interstitial hydrogen in an a-HfO2 stack contacted on both sides by TiN(001) electrodes, at interface 1, 6.5 Å from the electrode's outer plane, in amorphous HfO2, 8.6×10¹³ per cm² / r2SCAN meta-GGA (remark: one site in one model; includes a wider rearrangement of the stack; only one void was searched; not checked against measurements) / formation energy at the electrode's Fermi level (against H2 molecules): -0.09 eV